Simulation summary

With PBEsol+D3(BJ), we obtain for the V_Bi^{0} defect in YbBi2O4I (space group #123) (pure-element reservoirs, 32-atom supercell) (remark: doubtful: it includes the strain energy of another functional's geometry) a defect formation energy of 7.81 eV.